Computed values

Sc-substituted wurtzite GaN (16.7% cation-site substitution) ((0001) growth plane, +3% biaxial strain, disorder represented by a single quasi-random Ga40Sc8N48 supercell) was studied in GGA-PBEsol (remark: the same calculation in r2SCAN+rVV10 missed its lab check), where its high-frequency dielectric constant perpendicular to the c axis equals 6.30 and its optical dielectric constant along the c-axis equals 6.40. wurtzite GaN with Be on 8.33% of the cation sites and Sn on 8.33% of the cation sites (stress-free, one quasi-random Ga40Be4Sn4N48 cell) was studied in DFT-LDA (remark: the same calculation in r2SCAN+rVV10 missed its lab check), where its high-frequency dielectric constant perpendicular to the c axis equals 5.89 and its optical dielectric constant along the c-axis equals 6.16. B4-type AlN with 25% of its cation sites occupied by B, columnar dopant ordering along the c axis (supercell of Al36B12N48, σij = 0 for all components) was studied in r2SCAN+rVV10 (remark: this method missed its lab check), where its high-frequency dielectric constant perpendicular to the c axis equals 4.39 and its optical dielectric constant along the c-axis equals 4.55. wurtzite GaN with Ca on 12.5% of the cation sites and compensating vacancies on 4.17% of the N sites (0 GPa, Ga42Ca6N46 quasirandom supercell, single configuration) was studied in r2SCAN meta-GGA (remark: the same calculation in r2SCAN+rVV10 missed its lab check; the gap is narrow, which makes responses unsure), where its high-frequency dielectric constant perpendicular to the c axis equals 6.21 and its optical dielectric constant along the c-axis equals 6.33. wurtzite AlN with Zn on 12.5% of the cation sites and W on 4.17% of the cation sites (stress-free, one quasi-random Al40Zn6W2N48 cell) was studied in DFT-LDA (remark: the same calculation in r2SCAN+rVV10 missed its lab check), where its high-frequency dielectric constant perpendicular to the c axis equals 5.13 and its optical dielectric constant along the c-axis equals 5.62. wurtzite-structure GaN containing 16.7 at.% calcium and 16.7 at.% silicon relative to total cations ((0001) growth plane, -2% biaxial strain, disorder represented by a single quasi-random Ga32Ca8Si8N48 supercell) was studied in DFT-LDA (remark: the same calculation in r2SCAN+rVV10 missed its lab check), where its high-frequency dielectric constant perpendicular to the c axis equals 5.59 and its optical dielectric constant along the c-axis equals 5.82. Within GGA-PBEsol, Si-doped wurtzite GaN with Si on 12.5% of cation sites and charge-compensating vacancies on 4.17% of cation sites (0 GPa, Ga40Si6N48 quasirandom supercell, single configuration) (remark: the same calculation in r2SCAN+rVV10 missed its lab check) is found to have a high-frequency dielectric constant perpendicular to the c axis of 5.61 and an optical dielectric constant along the c-axis of 5.80. Within r2SCAN meta-GGA, wurtzite-structure AlN containing 12.5 at.% gallium and 12.5 at.% lutetium relative to total cations (0 GPa, Al36Ga6Lu6N48 quasirandom supercell, single configuration) (remark: the same calculation in r2SCAN+rVV10 missed its lab check) is found to have a high-frequency dielectric constant perpendicular to the c axis of 4.66 and an optical dielectric constant along the c-axis of 4.83. Within r2SCAN+rVV10, wurtzite Zn0.67Mg0.33O with 2.08% of the anions replaced by Se (0 GPa, Zn32Mg16O47Se quasirandom supercell, single configuration) (remark: this method missed its lab check) is found to have a high-frequency dielectric constant perpendicular to the c axis of 3.75 and an optical dielectric constant along the c-axis of 3.82. Within r2SCAN+rVV10, B-substituted wurtzite Al0.67Sc0.33N (16.7% cation-site substitution) (0 GPa, Al24Sc16B8N48 quasirandom supercell, single configuration) (remark: this method missed its lab check) is found to have a high-frequency dielectric constant perpendicular to the c axis of 5.30 and an optical dielectric constant along the c-axis of 5.40. Within DFT-LDA, Sc-substituted wurtzite AlN (4.17% cation-site substitution) (0 GPa, Al46Sc2N48 quasirandom supercell, single configuration) (remark: the same calculation in r2SCAN+rVV10 missed its lab check) is found to have a high-frequency dielectric constant perpendicular to the c axis of 4.57 and an optical dielectric constant along the c-axis of 4.79. wurtzite-structure AlN containing 8.33 at.% indium and 8.33 at.% lutetium relative to total cations (0 GPa, Al40In4Lu4N48 quasirandom supercell, single configuration) was studied in r2SCAN+rVV10 (remark: this method missed its lab check), where its high-frequency dielectric constant perpendicular to the c axis equals 4.62 and its optical dielectric constant along the c-axis equals 4.80. Within GGA-PBEsol, wurtzite GaN with Ca on 8.33% of the cation sites and Zr on 8.33% of the cation sites ((0001) film at -2% biaxial strain, one quasi-random Ga40Ca4Zr4N48 cell) (remark: the same calculation in r2SCAN+rVV10 missed its lab check) is found to have a high-frequency dielectric constant perpendicular to the c axis of 6.15 and an optical dielectric constant along the c-axis of 6.46. wurtzite-type GaN doped with zinc on 2.08% of the cation sites and oxygen on 2.08% of the anion sites (0 GPa, Ga47ZnN47O quasirandom supercell, single configuration) was studied in r2SCAN+rVV10 (remark: this method missed its lab check), where its high-frequency dielectric constant perpendicular to the c axis equals 5.37 and its optical dielectric constant along the c-axis equals 5.53. Within DFT-LDA, wurtzite-structure AlN containing 16.7 at.% zinc and 16.7 at.% hafnium relative to total cations ((0001) growth plane, -2% biaxial strain, disorder represented by a single quasi-random Al32Zn8Hf8N48 supercell) (remark: the same calculation in r2SCAN+rVV10 missed its lab check) is found to have a high-frequency dielectric constant perpendicular to the c axis of 5.49 and an optical dielectric constant along the c-axis of 5.75. La-substituted wurtzite Al0.67Sc0.33N (8.33% cation-site substitution) ((0001) growth plane, +1% biaxial strain, disorder represented by a single quasi-random Al28Sc16La4N48 supercell) was studied in r2SCAN+rVV10 (remark: this method missed its lab check), where its high-frequency dielectric constant perpendicular to the c axis equals 5.47 and its optical dielectric constant along the c-axis equals 5.61. Within r2SCAN meta-GGA, wurtzite-type AlN doped with beryllium on 2.08% of the cation sites and oxygen on 2.08% of the anion sites (0 GPa, Al47BeN47O quasirandom supercell, single configuration) (remark: the same calculation in r2SCAN+rVV10 missed its lab check) is found to have a high-frequency dielectric constant perpendicular to the c axis of 4.15 and an optical dielectric constant along the c-axis of 4.33. In-substituted wurtzite Al0.75Sc0.25N (4.17% cation-site substitution) (0 GPa, Al34Sc12In2N48 quasirandom supercell, single configuration) was studied in GGA-PBEsol (remark: the same calculation in r2SCAN+rVV10 missed its lab check), where its high-frequency dielectric constant perpendicular to the c axis equals 5.30 and its optical dielectric constant along the c-axis equals 5.58. wurtzite AlN with Zr on 6.25% of the cation sites and compensating vacancies on 2.08% of the cation sites (stress-free, one quasi-random Al44Zr3N48 cell) was studied in HSE06 hybrid DFT (remark: the same calculation in r2SCAN+rVV10 missed its lab check), where its high-frequency dielectric constant perpendicular to the c axis equals 4.35 and its optical dielectric constant along the c-axis equals 4.55. Sc-substituted wurtzite AlN (50% cation-site substitution) (0 GPa, Al24Sc24N48 quasirandom supercell, single configuration) was studied in HSE06 hybrid DFT (remark: the same calculation in r2SCAN+rVV10 missed its lab check), where its high-frequency dielectric constant perpendicular to the c axis equals 5.04 and its optical dielectric constant along the c-axis equals 5.35. Sc-substituted wurtzite GaN (4.17% cation-site substitution) (0 GPa, Ga46Sc2N48 quasirandom supercell, single configuration) was studied in r2SCAN meta-GGA (remark: the same calculation in r2SCAN+rVV10 missed its lab check), where its high-frequency dielectric constant perpendicular to the c axis equals 5.43 and its optical dielectric constant along the c-axis equals 5.59. Within GGA-PBEsol, wurtzite-structure AlN containing 16.7 at.% calcium and 16.7 at.% zirconium relative to total cations ((0001) growth plane, +3% biaxial strain, disorder represented by a single quasi-random Al32Ca8Zr8N48 supercell) (remark: the same calculation in r2SCAN+rVV10 missed its lab check) is found to have a high-frequency dielectric constant perpendicular to the c axis of 5.67 and an optical dielectric constant along the c-axis of 5.93. wurtzite AlN with Be on 12.5% of the cation sites and compensating vacancies on 4.17% of the N sites (0 GPa, Al42Be6N46 quasirandom supercell, single configuration) was studied in r2SCAN meta-GGA (remark: the same calculation in r2SCAN+rVV10 missed its lab check), where its high-frequency dielectric constant perpendicular to the c axis equals 4.17 and its optical dielectric constant along the c-axis equals 4.36. Mg-substituted wurtzite ZnO (16.7% cation-site substitution) ((0001) growth plane, +3% biaxial strain, disorder represented by a single quasi-random Zn40Mg8O48 supercell) was studied in GGA-PBEsol (remark: the same calculation in r2SCAN+rVV10 missed its lab check), where its high-frequency dielectric constant perpendicular to the c axis equals 4.63 and its optical dielectric constant along the c-axis equals 4.66.